First-principles data

formula & space group & case & method & calculated direct gap Eg,dir [eV] & observed \\
\hline
CdZn3Te4 & R3m & +1.5% uniaxial strain along [11-20] & PBE0 & 2.513 & - \\
CaSiTeO6 & P-6c2 & uniaxial strain ε = +3% along [0001] & HSE & 5.619 & - \\
rutile germanium dioxide & - & under +4.5% shear between [001] and [110] & LDA & 1.760 & unstrained GeO2 (rutile, P42/mnm): band gap 4.68 eV \\
TaAsO5 & P4/nmm & uniaxial strain ε = -2.4% along [110] & GGA-PBEsol & 3.993 & - \\
Ga2AlB3N2P4 & Cm & -0.75% biaxial strain in the (001) plane & SCAN+rVV10 & 0.342 & - \\
HfLiNO & Pmmn & fixed LiTiNO cell & TASK & 2.054 & - \\
Cd3Be2SeTe4 & I-4m2 & - & HSE & 1.827 & - \\
SnAlCuTe4 & I-4 & - & evGW@r2SCAN & 1.414 & - \\
potassium nitrite & C2 & - & DD-r2SCANH & 7.864 & - \\
Au2AgPSe4 & I222 & P = 1.5 GPa & HISS & 1.913 & - \\
BiMg2CaAs & P3m1 & - & GGA-PBEsol & 0.556 & - \\
Ba2RbO6At & R-3 & - & optB86b-vdW & 1.813 & - \\
magnesium aluminate spinel & - & under biaxial strain of -3% in the (110) plane, other dimensions fixed & rMGGAC & 7.024 & - \\
PbK2I4 & C2/m & - & MN12-SX & 3.442 & - \\
CdSrBaTeO6 & Cm & - & BLYP & 1.235 & - \\
AlSc2Y2N5 & R3m & uniaxial strain ε = +1% along [1-100] & EV93 & 1.177 & - \\
pyrite-type platinum diarsenide & - & - & r²SCAN & 1.120 & - \\
GaAl2Sb3 & Imm2 & - & DSH & 1.738 & - \\
Zn2Cd2S3Te & Amm2 & P = 4 GPa & HISS & 1.536 & - \\
AlGaPSb & Pmc21 & - & DD-r2SCANH & 1.007 & - \\
potassium dithiomolybdate & C2/c & - & HSE12s & 3.248 & - \\
SiGe & P-4m2 & uniaxial strain ε = +1% along [100] & MGGAC & 1.104 & - \\
antimony selenobromide & P63mc & - & PBEsol+D3 & 0.948 & - \\
MgPbSrO2ICl & Cm & - & optB88-vdW & 3.122 & - \\
Sc2HgSe2Te2 & C2 & - & r2SCAN0 & 2.931 & - \\
Sn2ZrS6 & R-3 & - & HSE06+D3(BJ) & 1.717 & - \\
Au2CsCl2I & P21/m & - & evGW@r2SCAN & 2.621 & - \\
TlCsSiCl5Br & Imm2 & fixed CsTlGeCl5Br cell & r2SCANh & 4.027 & - \\
BeZn2CdTe4 & P-42m & - & GLLB-SC & 2.181 & - \\
In2Ga5As7 & I-4m2 & - & HSE & 0.933 & - \\
AlCdAsS & R3m & - & AK13 & 2.796 & - \\
BaBi2Se4 & R-3m & on the lattice of BaBi2S4 & r2SCAN+rVV10 & 0.777 & - \\